diffusion of the Cu self-interstitial along the coincidence interface of Al-terminated θ-CuAl2(001) with N-terminated WC-type TaN(0001) (3:15 surface unit cells, twist angle 15°, in-plane strain in TaN of 0.1% and -3.7%) was studied in r2SCAN (remark: this method missed its lab check; an idealized interface), where its defect formation energy at the boundary minus that of the same defect in bulk CuAl2 equals -1.28 eV.
diffusion of the pair of substitutional S and a vacancy on Cu sites along the (101)[010] symmetric tilt grain boundary in θ-CuAl2 was studied in PBEsol (remark: not checked against measurements; the defect's lowest form includes an antisite, and might come apart; a lower structure of the clean boundary exists), where its defect formation energy at the boundary minus that of the same defect in bulk CuAl2 equals -0.61 eV.